## alpha-Al2O3 (R-3c), Zr on Al's site next to interstitial H, charge 0, C3 symmetry, local vibrational mode: the 2nd highest of 2, 2-fold degenerate
DFT (r2SCAN) results
kinetic energy distribution (KED) fraction for the H atom in the defect: 0.93

## solid C5H10Ge (SMILES C#[C][Ge]([CH3])([CH3])[CH3]), molecular crystal, space group P21, 6 formula units per primitive cell, hypothetical packing copied from the Si analogue
rev-vdW-DF2 results
mean Ge–C bond distance: 1.952 Å
intermolecular d_min(C···H): 2.64 Å
intermolecular d_min(H···H): 2.28 Å
intermolecular d_min(C···C): 3.58 Å

## the reactant complex of the gas-phase reaction MoOCl4 + Si(OCH3)(OSiH3)3 → MoO(CH3O)Cl3 + SiCl(OSiH3)3, singlet; second reactant: a molecular model of a methoxy group; surface modeled: silica
ωB97X-D3(BJ) results
Mo–Cl distance (bond broken in the reaction): 2.31 Å
Mo–Cl Mayer BO (bond cleaved in the reaction): 0.99
Si–O distance (bond broken in the reaction): 1.67 Å
Si–O Mayer BO (bond cleaved in the reaction): 0.99
d(Mo–O) for the bond formed by the reaction: 2.48 Å
Mayer bond order of the new Mo–O bond made by the reaction: 0.16

## clean W(110), reaction Ta(NMe2)5 → Ta(NMe2)4* + NMe2* (Ta(NMe2)5 = pentakis(dimethylamido)tantalum) at a full inhibitor layer of acetylacetone (enol) (bound by Hacac → C5H7O2* + ½ H2; 2.7 per nm²), less one molecule per cell,, surface cell area 1.48 nm²
r2SCAN+rVV10 results
remark: not checked against measurements
E_TS relative to the separated reactants: 0.30 eV
transition-state energy relative to the adsorbed state: 1.41 eV
ΔE_TS, inhibited minus uninhibited surface, each at its best site: 2.85 eV

## bare RuAl(110), Cl atom (in Cl3Hf; bonded to Hf; Cl-Hf 2.33 Å) of reacted HfCl4 (split into Cl3Hf (on Al and Ru) and Cl (on Al and Ru)), coverage 1.00 per nm²
RPBE ΔSCF on r2SCAN+rVV10 geometries results
remark: not checked against measurements; other products may be lower
Cl 2p3/2 core-level shift (CLS) from Cl bound to Hf in gas-phase HfCl₄ after conversion to the vacuum scale by adding the adsorbate-free surface's work function: -2.89 eV

## [HfF₃(H₂O)₅]⁺(aq) + F⁻(aq) ⇌ [HfF₄(H₂O)₂](aq) + 3 H₂O
ωB97M-V/SMD//B3LYP-D4 with 12 explicit outer waters results
remark: this method missed its lab check; the method's mean absolute error on like measurements is 1.8 log units
log10 of the complex formation constant at 25 °C: 2.4
Δ_rG° at 25 °C: -13.6 kJ/mol

## free-standing HfO₂ slab (parent phase: polar orthorhombic Pca21, orientation: (011), cation layers: 8), c as the polar axis, uptake of 1 NH₃ per surface in a 37 Å² cell
r2SCAN on r2SCAN+rVV10 geometries results
remark: not checked against measurements; includes the effect of the field from its faces' net charge; it may have no barrier to the lower form; rough, as the bare film leaves this phase; only metastable
mean NH₃ uptake energy per molecule, relative to the adsorbate-free film (negative if downhill): -0.453 eV

## gas-phase dissociative electron attachment e⁻ + In(MeCp)Me2 → InMe2 + MeCp⁻
ωB97M-V//ωB97X-D3(BJ) results
remark: not checked against measurements
thermochemical onset at 0 K: 0.90 eV

## an O vacancy near the interface of SiO2 on the polar faces of 4H-SiC, 0.9 Å into the amorphous SiO2 from interface 1, the Si face, (0001), of 4H-SiC against SiO2, total charge 0, reaction: Si-Si + H2O → Si-OH + H-Si
RPBE results
remark: one path at one site in one model; the bonds that change differ from those named; an end point may not be fully relaxed; not checked against measurements
initial-state energy relative to the isolated neutral site and gas-phase H₂O: 0.29 eV
E_FS − E(site⁰) − E(H₂O, gas): 0.48 eV

## clean Cu(111), C atom (bonded to 2 O and C) of intact adsorbed EtCOOH, 1.14 nm⁻² coverage
r2SCAN+rVV10 results
minimum C–O bond length: 1.23 Å
d_max(C–O): 1.32 Å
r(C-C): 1.50 Å
Δz above the uppermost heavy atom of the adsorbate-free surface: 3.1 Å

## Hf₂Ni₃Si₄ (Cmce), structure optimized with r2SCAN, axes chosen so that b > c > a
PBEsol + Boltzmann transport with a constant mean free path results
remark: not checked against measurements
three-axis-averaged transverse orbital Δρ/ρ(0) at Bℓ = 100 T nm (ℓ the mean free path): 2.0 %
three-axis-averaged transverse orbital Δρ/ρ(0) at Bℓ = 1000 T nm (ℓ the mean free path): 49 %
three-axis-averaged longitudinal orbital magnetoresistance at Bλ = 100 T·nm: 0.79 %
three-axis-averaged longitudinal orbital magnetoresistance at Bλ = 1000 T·nm: 16 %

## amorphous multicomponent oxide with In, Ga and Zn cations in a mole ratio of 1:1:2, Zn atom (bonded to 4 O at 1.90 to 2.03 Å) (the higher in coupling of 2 such), defect-free, melt-quenched sample 1
r2SCAN with semicore states results
remark: such values missed their lab check; a learned potential made the glass
C_Q(⁶⁷Zn): 20.9 MHz

## O₂ adsorbed on the Al/Sc-terminated Al₃Sc(111) surface
detailed balance with unit sticking on r2SCAN+rVV10//rev-vdW-DF2 results
remark: the same calculation in rev-vdW-DF2 missed its lab check on binding energies; some starts fell apart, so it may be short-lived
log10(k_d/s⁻¹) for desorption at 200 °C: -21.9
log10(k_d/s⁻¹) for desorption at 300 °C: -15.3
log10(k_d/s⁻¹) for desorption at 400 °C: -10.6

## the aqueous cleavage of the Si-Ge bond of SiH2F-GeH3 (a cluster model of SiGe) by HF, 3 further explicit waters, etchant at 1 mol/L, associative path
LC-ωPBE-D3(BJ)/SMD//B3LYP-D4 results
remark: this method missed its lab check
ΔG(separated reactants → reactant complex) at 25 °C: 26.0 kJ/mol
activation free energy ΔG‡ from the isolated reactants to TS1 at 25 °C (H transfer with formation of the Si-F bond): 31.6 kJ/mol
relative Gibbs energy of intermediate 1 (adduct, 25 °C, separated reactants = 0): 25.6 kJ/mol
Gibbs free energy of TS2 (Si–Ge bond cleavage) relative to the separated reactants at 25 °C: 86.6 kJ/mol
Gibbs free energy of the second intermediate (bond cleaved, new group on the central atom) relative to the separated reactants at 25 °C: 70.4 kJ/mol
ΔG(TS3, 2 H transfers) vs. separated reactants at 25 °C: 77.1 kJ/mol

## O on N's site in free-standing monolayer ZrNCl (β)
rev-vdW-DF2 results
equilibrium charge state at midgap: 1 e

## an isolated pair of neutral Tc and Ba atoms, lowest electronic state found, head-on collision, by centre-of-mass energy
scalar-relativistic r2SCAN results
remark: not checked against measurements
minimum interatomic separation R_min in a collision at 300 eV: 0.973 Å
minimum interatomic separation R_min in a collision at 1000 eV: 0.715 Å
minimum interatomic separation R_min in a collision at 3000 eV: 0.516 Å

## conversion of adsorbed CHCH₂CCCHCHC and adsorbed oxygen into adsorbed CHCHCCCHCHC and adsorbed OH on Ir(211)
optB88-vdW//rev-vdW-DF2 results
remark: the same calculation in rev-vdW-DF2 missed its lab check
activation barrier with respect to the separately adsorbed reactants: 0.94 eV

## InP, Pt interstitial (Ptᵢ)
hybrid DFT (HSE06) results
remark: a lower state may be missing; spin-orbit coupling matters here, and is left out; less sure for a partly filled d or f shell; this method missed its lab check
(+/0) CTL above the VBM: 0.39 eV
donor ionization energy (+/0): 1.03 eV

## bare Rh(111), C atom (in CH3Cl2Si; bonded to 3 H and Si) of reacted SiMeCl3 (split into CH3Cl2Si (on Rh) and Cl (on Rh)), coverage 1.01 per nm²
PBEsol ΔSCF on r2SCAN+rVV10 geometries results
remark: not checked against measurements; other products may be lower
core-level C 1s binding-energy shift (relative to C bonded to 3 H and Si in gaseous SiMeCl3, after adding the adsorbate-free surface's work function): -1.63 eV

## bromine–tin neutral-atom pair in isolation, spin treatment: unrestricted, state: lowest found
scalar-relativistic r2SCAN results
remark: spin-contaminated, so the true ground state's may differ
2M_S at R = 0.45 Å: 1

## Mo (Im3̄m), Mo-site Al impurity at the mixed dislocation (b = 1/2⟨111⟩, character angle 71°), 1/2⟨111⟩(110) slip system, dislocation line along ⟨111⟩, one defect every 8.1 Å along the dislocation
r2SCAN on PBEsol geometries results
remark: this method missed its lab check in other metals
segregation energy to the dislocation, sign chosen so that positive means attraction: 0.46 eV

## amorphous SiN:H containing 20 at.% hydrogen (modeled as Si₄₄N₆₂H₂₆), one Kr atom, passing through the bottleneck of one cell (ring of 9 Si and 9 N), centred 1.71 Å from the nearest atom of the undeformed glass, tightest contact Kr to H at 2.30 Å
PBE0-D3(BJ) on r2SCAN+rVV10 geometries results
remark: not checked against measurements; the glass is a bond-switching model
permeation activation energy E_P (maximum along the most favorable pathway through the glass, measured from the free gas): 1.95 eV
bottleneck energy of the easiest diffusion path through the glass, relative to the most stable site: 2.36 eV

## amorphous InGaZnO4 of low density (5.53 g/cm³), In atom (bonded to 5 O; to 4 O without the defect; 3.88 Å from the defect) at interstitial H (charge +1; as a hydroxyl; nearest metals Zn at 2.4 Å, In at 2.6 Å, In at 2.7 Å, Ga at 2.9 Å and In at 3.4 Å)
DFT (r2SCAN) results
remark: not checked against measurements; a learned potential made the glass; includes a lasting rearrangement of the glass; without the cell's charged background, about 0.2 eV higher per unit of positive charge; with the core hole its sign may differ
initial-state In 1s core-level binding energy shift relative to the In average in the defect-free film: 0.18 eV
initial-state contribution to the In 1s binding energy shift, referenced to the same atom with no defect present: 0.02 eV

## Al replacing Ru at the coincidence heterointerface of RuAl(110) and the N-terminated (111) face of TiN, antisite coverage of 1 per 1.64 nm², lattice matching 13:21 (surface cells), θ = 11.3°, ε(TiN) = 1.7%, -1.2%
DFT (r2SCAN) results
remark: not checked against measurements; an idealized interface, with no sites tried inside the TiN
segregation energy at the most stable site, relative to a substitutional site in bulk RuAl (negative = favorable segregation): -1.34 eV